- Y5Ge3(10-10)/cubic TaN(100) stack: r2SCAN+rVV10 ideal work of separation 2.24 J m⁻², shortest film–substrate distance 2.31 Å, work function difference (Y5Ge3 minus TaN) 0.0986 eV
- Pm-3m CoGa(111) on P63/mmc MnTe(0001): r2SCAN+rVV10 (remark: this method failed a lab check: work of separation) ideal work of separation 2.90 J m⁻²
- R-3m NaYS2(0001) on Pnma YCuS2(001): r2SCAN+rVV10 with HSE06 band edges valence-band offset (NaYS2 minus YCuS2) 0.778 eV, conduction-band offset (NaYS2 minus YCuS2) 1.31 eV
- KLaO2(10-14)/cubic ZrO2(110) stack, lattice match 2: r2SCAN+rVV10 ideal work of separation 1.77 J m⁻², shortest film–substrate distance 2.14 Å, dipole potential step across the interface -2.27 eV
- rhombohedral InSe(0001)/InP(111)B stack: r2SCAN+rVV10 ideal work of separation 0.257 J m⁻², shortest film–substrate distance 3.57 Å, dipole potential step across the interface -0.170 eV
- PtTeSe/MoxW1−xSe2 (x = 0.75) bilayer: r2SCAN+rVV10 with HSE06 band edges (remark: this method failed a lab check: barrier for holes) valence-band offset (Mo0.75W0.25Se2 minus PtTeSe) 0.0809 eV
- VSi2 on Ga2AsSb(001): r2SCAN with HSE06 band edges (remark: this method failed a lab check: a barrier's change between two contacts on one III–V crystal; this method failed a lab check: a barrier's change between two nitrides or other such compounds on Si or Ge) φ_Bn 0.155 eV, φ_Bp 0.256 eV
- Ru5Si3(100)/Ru(0001) stack, lattice match 2: r2SCAN+rVV10 ideal work of separation 4.90 J m⁻², shortest film–substrate distance 2.35 Å, work function difference (Ru5Si3 minus Ru) -0.460 eV
- IrGe4(10-11)/AlInAs2(100) [zincblende (110)] stack: r2SCAN+rVV10 shortest film–substrate distance 2.49 Å, dipole potential step across the interface 0.0460 eV
- C2/m Pt3Si(110) on Fm-3m BaSe(100): r2SCAN+rVV10 (remark: this method failed a lab check: work of separation) ideal work of separation 1.21 J m⁻²
- Al2O3(100) (β-gallia structure) covered by CoAl(110): r2SCAN+rVV10 (remark: this method failed a lab check: a work of adhesion's change between two substrates) ideal work of separation 0.470 J m⁻², W_ad (capped at 2γ_metal) 0.472 J m⁻², Young–Dupré contact angle 145 deg
- P-6m2 MoP(10-11) on P-4m2 CdZnTe2(100) [zincblende (110)]: r2SCAN+rVV10 with HSE06 band edges (remark: this method failed a lab check: a barrier's change between two metals on one substrate) φ_Bn 1.29 eV, φ_Bp 0.241 eV
- Aea2 Si2CN4(100) on Fddd RuGa2(111): r2SCAN+rVV10 ideal work of separation 1.43 J m⁻², shortest film–substrate distance 1.83 Å, dipole potential step across the interface 1.22 eV
- tetragonal Li4Hg3Sb (I4/mmm): r2SCAN+rVV10 calculated energy gap 0.00 eV
- TaN(10-10) (P-62m)/FeCo(110) stack: r2SCAN+rVV10 shortest film–substrate distance 1.92 Å
- amorphous Sc0.8Zr0.2O1.6 on 4H-SiC: dielectric-dependent PBE0 (remark: a learned potential made the glass) calculated insulator band gap 5.75 eV
- TiO2(100) (rutile structure) covered by Cr(110): r2SCAN+rVV10 interfacial separation 1.35 Å
- Ge–Si0.375Ge0.5Sn0.125 heterointerface (substrate: Ge(001)): HSE06 + spin-orbit coupling conduction-band offset (Si0.375Ge0.5Sn0.125 minus Ge) -0.0137 eV, valence-band offset (Ge minus Si0.375Ge0.5Sn0.125) 0.105 eV, calculated energy gap of Ge 0.716 eV, calculated energy gap of Si0.375Ge0.5Sn0.125 0.807 eV
- TmAu(110)/rhombohedral BaTiO3(11-20): r2SCAN+rVV10 with HSE06 band edges (remark: this method failed a lab check: a barrier's change between two metals on one substrate; 4f levels left out) φ_Bn 0.202 eV, φ_Bp 3.46 eV
- InAs–AlxGa1−xSb (x = 0.5625) heterointerface (substrate: InAs(110)): HSE06 + spin-orbit coupling conduction-band offset (Al0.5625Ga0.4375Sb minus InAs) 1.29 eV, valence-band offset (InAs minus Al0.5625Ga0.4375Sb) -0.428 eV, calculated energy gap of InAs 0.300 eV, calculated energy gap of Al0.5625Ga0.4375Sb 1.16 eV
- Bi2Te2S/MoTeS bilayer: r2SCAN+rVV10 with HSE06 band edges (remark: this method failed a lab check: barrier for holes) valence-band offset (MoTeS minus Bi2Te2S) -0.537 eV
- Si1−xGex (x = 0.90625)–Si1−xGex (x = 0.96875) heterointerface (substrate: Si(001)): HSE06 + spin-orbit coupling conduction-band offset (Si0.03125Ge0.96875 minus Si0.09375Ge0.90625) 0.0343 eV, valence-band offset (Si0.09375Ge0.90625 minus Si0.03125Ge0.96875) -0.0646 eV, calculated energy gap of Si0.09375Ge0.90625 0.513 eV, calculated energy gap of Si0.03125Ge0.96875 0.483 eV
- I4/mcm CoSn2(101) on Fd-3m MgRh2O4(110): r2SCAN+rVV10 (remark: this method failed a lab check: work of separation) ideal work of separation 2.72 J m⁻²
- β-(InxGa1−x)2O3 (x = 0.125)–β-Al0.75In0.5Ga0.75O3 heterointerface (substrate: β-In0.25Ga1.75O3(010)): a dielectric-dependent hybrid + spin-orbit coupling conduction-band offset (β-Al0.75In0.5Ga0.75O3 minus β-In0.25Ga1.75O3) 0.240 eV, calculated energy gap of β-In0.25Ga1.75O3 4.75 eV, calculated energy gap of β-Al0.75In0.5Ga0.75O3 4.94 eV
- Al(100)/CdZnTe2(100) [zincblende (110)] stack, lattice match 3: r2SCAN+rVV10 (remark: this method failed a lab check: work of separation) ideal work of separation 0.562 J m⁻²
- Ga7Te10(01-12)/CsAuCl3(112) stack: r2SCAN+rVV10 ideal work of separation 0.642 J m⁻², shortest film–substrate distance 2.22 Å, dipole potential step across the interface -0.855 eV
- Ge(110)/BaZnO2(10-12) heterojunction, lattice match 2: r2SCAN+rVV10 with HSE06 band edges valence-band offset (Ge minus BaZnO2) 2.63 eV, conduction-band offset (Ge minus BaZnO2) -0.681 eV
- Al on GaSb(110): r2SCAN with HSE06 band edges (remark: this method failed a lab check: a barrier's change between two contacts on one III–V crystal; this method failed a lab check: a barrier's change between two nitrides or other such compounds on Si or Ge) φ_Bn 0.402 eV, φ_Bp 0.136 eV; vs lab value: Al on GaSb: Schottky barrier for electrons = 0.6 eV (300 K, n-type; average where reported values spread)
- Zn2V2O7(021)/Si3Ge(112) [diamond structure (110)] stack: r2SCAN+rVV10 ideal work of separation 1.74 J m⁻², shortest film–substrate distance 1.69 Å, dipole potential step across the interface 0.377 eV
- TaN(10-11) (P-62m)/SrN2O6(100) stack: r2SCAN+rVV10 shortest film–substrate distance 1.84 Å, dipole potential step across the interface -1.22 eV
- CoSn2(101)/AlN(10-10) stack, lattice match 3: r2SCAN+rVV10 shortest film–substrate distance 2.20 Å, dipole potential step across the interface 0.0397 eV
- SrTiO3(100)/AlGaAs2(001) [zincblende (100)] stack, lattice match 2: r2SCAN+rVV10 ideal work of separation 1.33 J m⁻², shortest film–substrate distance 1.86 Å, dipole potential step across the interface -0.558 eV